| formula | space group | system | functional | result |
|---|---|---|---|---|
| BaAuSn | P6$_3$/mmc | ε$_{biax}$ = +0.75% in the (11-20) plane | TASK | density of states within about 0.2 eV of the Fermi level 0.884 states/eV per atom |
| CoC$_2$N$_2$SeS | Cm | - | vdW-DF2 | largest spin moment on one atom 0.849 μB |
| Ti$_5$Mo | P-3m1 | - | SevenNet-0 (machine-learned potential) | volume 16.6 Å³/atom |
| SbAlO$_2$S | P4mm | - | BLYP | formation energy -1.69 eV/atom |